monoclinic BiSbNb2O8 [Cm] / HISS (remark: doubtful: the cell and its end members may not have kept one structure) / enthalpy of mixing ΔH_mix from the Cmc21 end members BiNbO4 and SbNbO4: 10.97 meV per atom